According to r2SCAN meta-GGA, CaAu2SiSTe3 (Cm) has an average distance from the Au site to its 4 nearest neighbors of 2.740 Å.

According to r2SCAN meta-GGA, Au2B2STe2Se (C2) has an average distance from the Au site to its 4 nearest neighbors of 2.696 Å.

According to r2SCAN meta-GGA, Au2HgSiS2Se2 (C2) has an average distance from the Au site to its 4 nearest neighbors of 2.724 Å.

At the r2SCAN meta-GGA level, AuGaI4 (#82) (in the AgGaI4 lattice) (remark: doubtful) shows an average distance from the Au site to its 4 nearest neighbors of 2.801 Å.